Compound & Space group & Functional & Energy of mixing from Si and Ge in the C2/m structure [meV/atom] \\
\hline
ordered Si$_{0.625}$Ge$_{0.375}$ & Cm, #8 & PBEsol & 13.56 \\
ordered Si$_{0.25}$Ge$_{0.75}$ & Cm, #8 & PBEsol & 6.84 \\
ordered Si$_{0.375}$Ge$_{0.625}$ & Cm, #8 & GFN1-xTB (tight binding) & -53.27 \\